Calculated properties

When ruthenium deposition via RuCl₄(g) + 2 H₂(g) → Ru(s) + 4 HCl(g) is calculated with rev-vdW-DF2 (remark: this method missed its lab check, putting depositions too far uphill), the electronic energy change of the reaction, ΔE is -1.92 eV, the Gibbs free energy of reaction at 200 °C and 1 bar partial pressure of each gas is -2.53 eV, the Gibbs free energy of reaction at 300 °C and 1 bar partial pressure of each gas is -2.66 eV and the Gibbs free energy of reaction at 400 °C and 1 bar partial pressure of each gas is -2.79 eV.
When Si(Hf) substitutional point defect at the 180° domain wall with (100) wall plane in FE orthorhombic Pca2_1 HfO₂ (defect of charge 0 at (0.5, 0, 0.5) in paraelectric parent coordinates, one per 51 Å² of wall, tetragonal pattern unreversed, polar layers unshifted) is calculated with PBEsol on r2SCAN+rVV10 geometries (remark: not checked against measurements), the magnitude of the energy change of the defect from one domain to the other is 0.002 eV.
When carbon displaced off-center from the aluminum lattice site in platinum dialuminide [Fm-3m] is calculated with r2SCAN + defect scattering theory (remark: not checked against measurements), the residual resistivity increase per at.% of defects, dilute limit is 8.55 μΩ cm per at.%.
When the etch step Cl(g) → Cl (on the site's own Si), with the surface's Si-Si and Si-Si (the named bond) parted (the first reaction of Cl• near the Si-Si back bond of (*Si)2SiCl2; once the site has reacted with 1 Cl2) on Si(111) covered by 1 ML Cl (one per top Si atom) (1.15 nm² supercell) is calculated with RPBE//r2SCAN+rVV10 (remark: r2SCAN+rVV10 missed its lab check on barriers; an adsorbed atom starts beneath the surface; another bond may react more easily; includes the strain of a crowded layer; semilocal DFT tends to lower or remove radicals' barriers; without the halogen atom's spin-orbit coupling), the TS energy relative to separated reactants is 0.33 eV.
We ran scalar-relativistic r2SCAN on the P + Ru system (two neutral atoms in free space) (lowest-lying state found, classical elastic scattering, repulsive part of the interaction, vs. relative kinetic energy) (remark: not checked against measurements) and found that its elastic momentum-transfer cross section Qm at 100 eV is 3.62 Å², its elastic momentum-transfer cross section Qm at 300 eV is 2.29 Å², its elastic momentum-transfer cross section Qm at 1000 eV is 1.16 Å² and its elastic momentum-transfer cross section Qm at 3000 eV is 0.561 Å².
We ran r2SCAN+rVV10//rev-vdW-DF2 on the reaction AlH(Cp)* → AlH* + (Cp)* on Al/Sc-terminated Al3Sc(111) (remark: this method puts whole depositions too far uphill) and found that its energy change of the surface reaction, each species adsorbed on its own is -0.44 eV.
We ran PBE0-D3(BJ) on the gas-phase reaction GaMe2(O2CH) → GaMe2 + O2CH and found that its r(Ga-O), leaving ligand, reactant geometry is 2.053 Å, its cumulative Wiberg-Mayer bond order of the leaving ligand to the remaining fragment is 0.78, its net Bader charge on the leaving group in the reactant is -0.72 e and its electronic dissociation energy to unrelaxed fragments is 513 kJ/mol.
When the Si + P system (two neutral atoms in free space) (lowest-energy state found, ratio of the interatomic potential to the unscreened nuclear repulsion) is calculated with scalar-relativistic r2SCAN (remark: not checked against measurements), the screening function at r = 0.9 Å is 0.0248, the screening function at r = 1 Å is 0.0187, the screening function at r = 1.1 Å is 0.0138, the screening function at r = 1.2 Å is 0.00965, the screening function at r = 1.3 Å is 0.00621 and the screening function at r = 1.4 Å is 0.00346.
We ran r2SCAN+rVV10//rev-vdW-DF2 on Al(N(CH₃)₂)3Cl* → Al(N(CH₃)₂)3* + Cl* on the Al/Rh-terminated RhAl(110) surface (remark: this method puts whole depositions too far uphill) and found that its energy change of the surface reaction, each species adsorbed on its own is -0.12 eV.
When H₃PO₄-induced scission of the Ge–O linkage of Ge(OH)₃-OH in the aqueous phase (3 additional explicit water molecules, 1 M etchant, associative mechanism) is calculated with ωB97M-V/SMD//B3LYP-D4 (remark: this method missed its lab check), the electronic energy of the pre-reaction complex with respect to the separated reactants is -54.1 kJ/mol, the ΔE_elec of TS1 (Ge–O formation, H transfer) vs. separated reactants is -22.2 kJ/mol, the electronic energy change from the separated reactants to the first intermediate (adduct) is -50.7 kJ/mol, the E_elec rel. to isolated reactants (2nd intermediate, adduct) is -51.7 kJ/mol, the Eel(TS2, Ge–O cleavage) − Eel(separated reactants) is -43.4 kJ/mol and the electronic energy of the exit-channel complex relative to the separated-reactant asymptote is -57.4 kJ/mol.
We ran transition-state theory on r2SCAN+rVV10 on a single Mo adatom at a close-packed Mo(110) step with Zn occupying half of the edge sites in alternation (remark: this method missed its lab check on barriers; the adatom is metastable, as it's lower once it enters or rearranges the surface; the slab's magnetism may be an artefact; the added element's arrangement is assumed) and found that its terrace diffusion hop rate per path at 25 °C is 260 s⁻¹, its terrace diffusion hop rate per path at 100 °C is 25000 s⁻¹, its terrace diffusion hop rate per path at 250 °C is 4.5e+06 s⁻¹ and its terrace diffusion hop rate per path at 400 °C is 8.1e+07 s⁻¹.
We ran rev-vdW-DF2 on the reaction CH3CH2CH3* → CH3CHCH3* + H* on Si-terminated tetragonal WSi2(112) and found that its TS C···H distance (bond cleavage) is 1.51 Å, its imaginary frequency of the transition state (magnitude, rigid slab) is 1204 1/cm, its net Bader charge on the adsorbate in the activated complex is -0.39 e and its ZPE correction to Ea,fwd is -0.16 eV.
We ran r2SCAN ΔSCF on r2SCAN+rVV10 geometries on a surface Ga atom (bonded to 3 O, and to N of the adsorbate; 1.8 Å below the adsorbate-free surface's top heavy atom) beside intact adsorbed SiMe3(NHSiMe3) on clean amorphous InGaZnO₄ surface (θ = 0.86 nm⁻²) (remark: its lab check passed, but had no case like this; one small patch, and a learned potential made the glass; a bond of the surface opens) and found that its XPS chemical shift of Ga 2p3/2 from the substrate component is 0.08 eV, its Ga 2p3/2 initial-state shift vs. the substrate line is 0.01 eV and its final-state term of ΔEB(Ga 2p3/2) relative to the substrate peak is 0.07 eV.
We ran r2SCAN+rVV10 on atomic F adsorbed on α-quartz SiO2(0001) with 9.7 geminal silanols per nm² (coverage 0.70 per nm²) (remark: a bond of the surface opens) and found that its minimum F-Si distance between adsorbate F and surface Si is 1.60 Å and its O-H(surf)···F hydrogen bond length (shortest, H···F) is 1.90 Å.
When Te-doped GaAs (F-43m, 6.25% of As sites substituted, 1.4×10²¹ cm⁻³) (without spin-orbit coupling, periodic arrangement of neutral dopant atoms, undoped bulk r2SCAN cell dimensions) is calculated with TASK on r2SCAN geometries (remark: the same calculation in HSE06 missed its lab check), the computed doping-induced band gap change between the host-like band edges is 0.052 eV.
We ran rev-vdW-DF2 on r2SCAN+rVV10 geometries on the reaction Si-Si + H2O → Si-OH + H-Si of one molecule with one Si-Si bond in a-Si:H with 10 at.% H (H₁₂Si₁₀₈ model) (for a typical Si–Si bond of 2.34 Å, with 4 Si neighbors on the attacked atom and 4 on the leaving atom, whose other bonds make angles of 106°, 106° and 109° with this bond) (remark: the same calculation in r2SCAN+rVV10 missed its lab check on reaction energies; a learned potential made the glass; other bonds change too; some cells of the glass have a lower form) and found that its ΔE_rxn (vs. free molecule + empty glass, negative = favourable) is 1.41 eV.
We ran DFT-LDA on a rutile TiO₂/ZrO₂ (100) superlattice (2 and 1 cation planes in turn, stress-free, space group Pnn2, the ideal rutile cell's axes) (remark: not checked against measurements; the rutile cell can't hold a distortion that may lower it) and found that its a is 4.636 Å, its length of lattice vector b is 4.631 Å, its c-axis length is 3.053 Å and its volume per f.u. is 32.78 Å3.
When HfO₂:Mg (Pca2₁, 6.25% cation-site substitution, 3.12% of O sites vacant for charge balance) (0 GPa, Hf₃₀Mg₂O₆₂ quasirandom supercell, single configuration, single domain, 1-axis on the long axis, 3-axis on the polarization vector as defined from cubic fluorite) is calculated with r2SCAN+rVV10 (remark: not checked against measurements), the e33 piezoelectric coefficient is -0.85 C/m², the e31 piezoelectric coefficient is -0.87 C/m², the e32 piezoelectric coefficient is -1.08 C/m², the e15 piezoelectric coefficient is -0.03 C/m² and the e24 piezoelectric coefficient is 0.63 C/m².
We ran ωB97M-V//ωB97X-D3(BJ) on gaseous Pt(PF3)4 (name: tetrakis(trifluorophosphine)platinum) and found that its energy of the optimised cation relative to the vertically ionised molecule is -1.20 eV.
We ran ωB97X-D3(BJ) on gaseous ZnMe2(NHMe2)⁺ (doublet, cation of: (dimethylamine)dimethylzinc) and found that its zero-point energy is 4.506 eV.
When CHCHC(a) → CHC(a) + CH(a) on the iridium (211) surface is calculated with rev-vdW-DF2 (remark: not checked against measurements), the energy change of the surface reaction, each species adsorbed on its own is -0.16 eV.
We ran DFT (r2SCAN) on a magnesium–nitrogen defect pair (Mg_Hf–N_O) in monoclinic hafnium dioxide [P2₁/c] (ground-state structure at each charge state q) (remark: the supercell may bias an open shell's anisotropy; not checked against measurements) and found that its algebraically smallest eigenvalue of Pij, the elastic dipole tensor, in the 0 charge state (positive if the crystal expands) is -3.6 eV, its median of the three elastic dipole tensor eigenvalues for the defect with charge 0 (positive when the crystal tends to expand) is 0.8 eV and its largest eigenvalue of the defect force-dipole tensor at charge 0 (positive when the defect expands the lattice) is 6.3 eV.
When an O atom (bonded to 1 In and 3 Zn; 3.56 Å from the defect) at an O vacancy holding one H (charge +1; as H on metal; the missing O was bonded to 4 Zn; nearest metals Zn at 1.9 Å, Zn at 2.0 Å, Zn at 2.0 Å, Zn at 2.8 Å and Zn at 3.1 Å) in amorphous InZnO_x (In/Zn = 1/5) is calculated with HSE06 on r2SCAN geometries (remark: such values missed their lab check; a learned potential made the glass; the sign means little, as η is near 1), the ¹⁷O quadrupole coupling constant (C_Q) is 2.39 MHz.
When an O atom (bonded to 2 Si at 1.63 to 1.65 Å with an angle of 135°; 2.7 Å from the defect's centre; 1.2 Å into the amorphous SiO2 from the interface) at a Si dangling bond (backed by three Si, a centre of the Pb family) with N in place of the Si (charge 0; 1.1 Å into the Si from the interface) in a stack of SiO₂/Si(001) stack (structure 3) is calculated with r2SCAN ΔSCF on HSE06 geometries (remark: atoms' shifts narrowly missed their lab check; one small model of the interface), the ΔEB(O 1s) referenced to the average line position inside the a-SiO₂ layer without the defect is -0.62 eV.